4H-SiC in P63mc, Cl on C's site next to vanadium (V, which isn't a vacancy) on Si's site, on the hexagonal site of C and the hexagonal site of Si, net spin 2 μB at charge 0 and 3 μB at charge -1, in a metastable form at charge 0
functional: r2SCAN
remark: the spin is unsure; depends on the cell's size; this method missed its lab check
acceptor level (0/−1) above E_v: 2.38 eV
acceptor level (0/−1) below E_c: 0.23 eV

β-gallium(III) oxide in C2/m, No. 12, P_O defect, O site type: 3 × Ga at mean 1.91 Å, spin polarization 1 μB at q = 0 and 0 μB at q = -1
functional: HSE06
remark: one charge is never the lowest (negative U)
acceptor level (0/−1) above E_v: 2.76 eV
acceptor level (0/−1) below E_c: 1.45 eV

cubic ordered AlSb0.75As0.25 in P-43m, No. 215, Ba_Al defect, atomically ordered alloy
functional: HSE06
remark: not converged with the cell's size; spin-orbit coupling matters here, and is left out; a charge may not be stable; not checked against measurements
donor level (+1/0) above E_v: 0.07 eV
donor level (+1/0) below E_c: 1.36 eV

zinc-blende ZnS in F-43m, Pb on Zn's site
functional: G0W0@r²SCAN + r²SCAN relaxation energies
remark: spin-orbit coupling matters here, and is left out; the host's gap may be too narrow; not converged with the cell's size; not checked against measurements
double donor level (+2/+1) above E_v: 0.75 eV
donor level (+1/0) above E_v: 1.36 eV

additional cadmium atom in the amorphous Si3N4 matrix, mean over the most stable site of each cell
functional: DD-PBE0 on r²SCAN geometries
remark: not checked against measurements; a learned potential made the glass; the guest binds to a flaw of the glass in some cells
transition level (+2/0) above E_v: 2.26 eV

2H-tungsten diselenide, Ti_W defect, M_tot = 0 μ_B at q = 0, M_tot = 1 μ_B at q = -1
functional: HSE06
remark: the spin is unsure
acceptor level (0/−1) above E_v: 0.16 eV
acceptor level (0/−1) below E_c: 1.28 eV

luzonite-type Ga0.75Al0.25As, Au_Al defect, atomically ordered alloy
functional: G0W0@r²SCAN + r²SCAN relaxation energies
remark: not converged with the cell's size; spin-orbit coupling matters here, and is left out; less sure for a partly filled d or f shell; a lower state may be missing; not checked against measurements
acceptor level (0/−1) above E_v: 0.55 eV

monoclinic hafnia in P21/c, No. 14, Sn_Hf–Si_Hf, lowest-energy structure taken separately for each charge
functional: DD-r²SCAN
remark: not checked against measurements
donor level (+1/0) above E_v: 1.21 eV
pressure coefficient of the (+1/0) charge transition level with respect to the valence band edge: -2 meV/GPa
rate of change with pressure of E_C − E_T for the (+1/0) level: 9 meV/GPa

rhombohedral bismuth(III) selenide in R-3m, No. 166, Si_Bi defect
functional: r²SCAN+rVV10 with HSE06 band edges + a hydrogenic model with r²SCAN's band mass
remark: spin-orbit coupling matters here, and is left out; this method missed its lab check
donor level (+1/0) above E_v: 0.81 eV
donor level (+1/0) below E_c: 0.00 eV

wurtzite AlN in P63mc, interstitial O, net spin 1 μB at charge -1 and 0 μB at charge -2, in a metastable form at charge -2
functional: r2SCAN
remark: one charge is never the lowest (negative U); this method missed its lab check
double acceptor level (−1/−2) above E_v: 2.59 eV
double acceptor level (−1/−2) below E_c: 2.32 eV

ordered Hf0.5Zr0.5O2 in Pc, No. 7, Ti_Hf–La_Hf, chemically ordered alloy, most stable configuration at every charge state
functional: DD-r²SCAN
remark: the pair may not be bound; not checked against measurements
double acceptor level (−1/−2) above E_v: 4.33 eV
pressure coefficient of the (-1/-2) charge transition level with respect to the valence band edge: 20 meV/GPa
rate of change with pressure of E_C − E_T for the (-1/-2) level: -6 meV/GPa

an adatom of Al on free-standing monolayer SnSe (puckered)
functional: rev-vdW-DF2
remark: such values missed their lab check
double donor level (+2/+1) above E_v: -0.60 eV
double donor level (+2/+1) below E_c: 1.61 eV
charge-state transition energy E(+2/+1) on the absolute vacuum scale: -5.13 eV
transition level (+1/−1) above E_v: 0.94 eV
transition level (+1/−1) below E_c: 0.07 eV
charge-state transition energy E(+1/-1) on the absolute vacuum scale: -3.59 eV

orthorhombic antimony sulfide, Cu_i defect
functional: G0W0@r²SCAN + r²SCAN+rVV10 relaxation energies
remark: a lower state may be missing; less sure for a partly filled d or f shell; not converged with the cell's size; not checked against measurements
transition level (+1/−1) above E_v: 1.46 eV

free-standing h-BN monolayer with an Ge adatom
functional: dielectric-dependent range-separated hybrid r²SCAN
remark: such values missed their lab check
double donor level (+2/+1) above E_v: -0.20 eV
charge-state transition energy E(+2/+1) on the absolute vacuum scale: -8.05 eV
donor level (+1/0) above E_v: 2.34 eV
charge-state transition energy E(+1/0) on the absolute vacuum scale: -5.51 eV
acceptor level (0/−1) above E_v: 6.18 eV
charge-state transition energy E(0/-1) on the absolute vacuum scale: -1.67 eV

α-Al2O3 in R-3c, Ag on Al's site, net spin 1 μB at charge -1 and 0 μB at charge -2
functional: HISS
remark: this method missed its lab check
double acceptor level (−1/−2) above E_v: 4.27 eV
double acceptor level (−1/−2) below E_c: 5.18 eV

wurtzite ZnO in P63mc, Cu on Zn's site next to a vacancy of Zn, net spin 3 μB at charge 0 and 2 μB at charge -1
functional: HISS
remark: this method missed its lab check
acceptor level (0/−1) above E_v: 1.27 eV
acceptor level (0/−1) below E_c: 2.19 eV

monoclinic IGZO in P2/m, No. 10, Zn_Ga–N_O, cations ordered, O site, first shell of 2 Ga + 2 Zn with mean distance 1.99 Å, m_tot = 2 μB at q = 0 and 1 μB at q = -1, metastable (not lowest-energy) state at q = -1
functional: DD-r²SCAN
remark: one charge is never the lowest (negative U); the pair isn't bound at some charges
acceptor level (0/−1) above E_v: 1.85 eV
acceptor level (0/−1) below E_c: 2.23 eV

alpha-quartz SiO2 in P3221, Zr on Si's site next to a vacancy of O, in its lowest form at each charge
functional: HSE06
remark: not checked against measurements
acceptor level (0/−1) above E_v: 6.74 eV
pressure coefficient of the (0/-1) charge transition level with respect to the valence band edge: 8 meV/GPa
rate of change with pressure of E_C − E_T for the (0/-1) level: 97 meV/GPa

one additional W atom in normal-density a-SiO2 (bond-switching model), mean over the most stable site of each cell
functional: HSE06 on r²SCAN geometries
remark: not checked against measurements; the glass is a bond-switching model
triple donor level (+3/+2) above E_v: 1.39 eV
double donor level (+2/+1) above E_v: 3.11 eV
donor level (+1/0) above E_v: 4.07 eV

cubic ordered Mg0.125Zn0.875Se in F-43m, No. 216, P_Zn defect, ordered-alloy host, Wyckoff position 24g, coordinated by 4 Se atoms (mean bond length 2.46 Å)
functional: r²SCAN with HSE06 band edges
remark: the host's gap may be too narrow
donor level (+1/0) above E_v: 1.60 eV
donor level (+1/0) below E_c: 0.90 eV
acceptor level (0/−1) above E_v: 2.03 eV
acceptor level (0/−1) below E_c: 0.47 eV

1T-hafnium disulphide, K_Hf defect
functional: DD-RSH-CAM
remark: a lower state may be missing
transition level (−1/−3) above E_v: 1.09 eV
transition level (−1/−3) below E_c: 0.98 eV

monoclinic BiSbTe3 in P2/m, No. 10, P_Te defect, ordered alloy, 2n site with mixed 1 Sb / 2 Bi coordination, mean neighbour distance 3.04 Å
functional: HSE06 + a hydrogenic model with r²SCAN's band mass
remark: an unsure finite-size correction; spin-orbit coupling matters here, and is left out; this method missed its lab check
acceptor level (0/−1) above E_v: 0.00 eV
acceptor level (0/−1) below E_c: 0.63 eV

an extra Co atom in amorphous HfAl2O5, mean over cells' lowest sites
functional: PBEsol on r²SCAN geometries
remark: not checked against measurements; a learned potential made the glass; an electronic state is unsure
acceptor level (0/−1) above E_v: 3.82 eV

α-AlF3 in R-3c, interstitial Ag
functional: DD-RSH-CAM
remark: a lower state may be missing; less sure for a partly filled d or f shell; a charge may not be stable; the host's gap may be too wide; this method missed its lab check
donor level (+1/0) above E_v: 12.80 eV
donor level (+1/0) below E_c: 2.73 eV

CH_Se in free-standing monolayer 1T-ZrSe2
functional: r²SCAN+rVV10+SOC
remark: such values missed their lab check
transition level (+1/−1) above E_v: -0.17 eV
transition level (+1/−1) below E_c: 0.86 eV
charge-state transition energy E(+1/-1) on the absolute vacuum scale: -6.01 eV

tetragonal PTO, K_i defect
functional: DD-RSH-CAM
remark: a lower state may be missing; this method missed its lab check
donor level (+1/0) above E_v: 2.81 eV
donor level (+1/0) below E_c: 1.05 eV

Pd adatom on free-standing monolayer GaS
functional: dielectric-dependent range-separated hybrid r²SCAN
remark: the same atoms are lower as another defect; an unsure charge correction; such values missed their lab check
double acceptor level (−1/−2) above E_v: 3.98 eV
double acceptor level (−1/−2) below E_c: 0.32 eV
charge-state transition energy E(-1/-2) on the absolute vacuum scale: -3.36 eV

diamond cubic Si in Fd-3m, S on Si's site next to Sb on Si's site, in its lowest form at each charge
functional: DD-r²SCAN
donor level (+1/0) above E_v: 0.97 eV
pressure coefficient of the (+1/0) charge transition level with respect to the valence band edge: -6 meV/GPa
rate of change with pressure of E_C − E_T for the (+1/0) level: -11 meV/GPa

Cs_ad on free-standing ML 2H-MoS2
functional: dielectric-dependent range-separated hybrid r²SCAN
remark: a shallow level, mostly set by the cell's size; depends on the cell's size; such values missed their lab check
donor level (+1/0) above E_v: 2.06 eV
donor level (+1/0) below E_c: 0.69 eV
charge-state transition energy E(+1/0) on the absolute vacuum scale: -4.60 eV

C-type scandia, Ag_Sc defect, site 8a, first coordination shell 6 × O, average site–O distance 2.12 Å
functional: DD-RSH-CAM
remark: less sure for a partly filled d or f shell; the host's gap may be too wide
acceptor level (0/−1) above E_v: 2.54 eV
acceptor level (0/−1) below E_c: 4.74 eV
double acceptor level (−1/−2) above E_v: 3.38 eV
double acceptor level (−1/−2) below E_c: 3.89 eV

cubic diamond (carbon), H_i–V_C, M_tot = 2 μ_B at q = -1, M_tot = 1 μ_B at q = -2
functional: HISS
remark: this method missed its lab check
double acceptor level (−1/−2) above E_v: 4.92 eV
double acceptor level (−1/−2) below E_c: 1.10 eV

ZrSiO4 in I41/amd, vacancy of Zr, net spin 0 μB at charge -2 and 1 μB at charge -3
functional: DD-r²SCAN
remark: one charge is never the lowest (negative U)
triple acceptor level (−2/−3) above E_v: 2.63 eV
triple acceptor level (−2/−3) below E_c: 5.05 eV